Simulation summary

Formula & Symmetry & Theory & Result \\
\hline
Ba$_{2}$CuMoO$_{6}$ & C2/m, monoclinic & r2SCAN meta-GGA & bulk over shear modulus 2.34; longitudinal sound speed 5.18 km/s; transverse sound speed 2.71 km/s; mean sound speed 3.03 km/s; Debye temperature 376 K; minimum lattice thermal conductivity 1.0 W/(m K) \\
AlAu$_{2}$CdLi$_{4}$ & P-4m2, tetragonal & r2SCAN meta-GGA & resistivity times mean free path along worst axis 13.4 ×10⁻¹⁶ Ω m² \\
CsO$_{7}$P$_{2}$Ti & P2$_{1}$/c, monoclinic & r2SCAN+U & energy above hull 0.0 meV/atom; density 3.63 g/cm³ \\
Lu$_{5}$Pt$_{3}$ & P6$_{3}$/mcm, hexagonal & r2SCAN meta-GGA & mean Bader basin volume (Lu) 16.8 Å³; mean Bader basin volume (Pt) 30.9 Å³ \\
pavonite (AgBi$_{3}$S$_{5}$) & - & r2SCAN meta-GGA & gap slope with pressure -28.0 meV/GPa; calculated gap slope with log volume 1.16 eV; calculated least direct gap slope with log volume 1.08 eV; hydrostatic bulk modulus 41.5 GPa \\
Ga$_{2}$IrPd$_{2}$ & Cmmm, orthorhombic & r2SCAN meta-GGA & states at the Fermi level 0.16 per eV per atom \\
Pd$_{8}$Pt$_{2}$Sb & C2/m, monoclinic & r2SCAN meta-GGA & permittivity at 633 nm (ε1) -14; permittivity at 633 nm (ε2) 20 \\
V2FeCo9 & P4/mmm & r2SCAN meta-GGA & nearest neighbours (Co–Co) 2.49 Å; nearest neighbours (Fe–Co) 2.49 Å; nearest neighbours (V–Co) 2.49 Å \\
PSc$_{2}$Te & R-3m, rhombohedral & r2SCAN meta-GGA & field gradient Vzz (Sc) 0.23 ×10²¹ V/m²; field gradient's asymmetry (Sc) 0.00; quadrupole coupling size (Sc) 1.22 MHz; highest NQR line (Sc) 0.261 MHz; field gradient Vzz (P) 0.06 ×10²¹ V/m²; field gradient's asymmetry (P) 0.00 \\
Cu$_{4}$P$_{3}$Sr & P4/mmm, tetragonal & r2SCAN meta-GGA & plasma frequency 4.18 eV; rms Fermi velocity 6.16 ×10⁵ m/s; resistivity times mean free path 17.9 ×10⁻¹⁶ Ω m²; lowest plasma frequency 4.15 eV; highest plasma frequency 4.20 eV; resistivity times mean free path along best axis 17.8 ×10⁻¹⁶ Ω m² \\
BCa$_{2}$PPt$_{6}$ & Pmmn, orthorhombic & r2SCAN meta-GGA & colour CIELAB (L*) 77; colour CIELAB (a*) -1; colour CIELAB (b*) 6; colour CIELAB (C*) 6 \\
Ge$_{2}$K$_{3}$PaTe$_{6}$ & C2/m, monoclinic & r2SCAN+rVV10 & mean Bader basin volume (K) 22.5 Å³; mean Bader basin volume (Pa) 22.5 Å³; mean Bader basin volume (Ge) 20.6 Å³; mean Bader basin volume (Te) 45.9 Å³ \\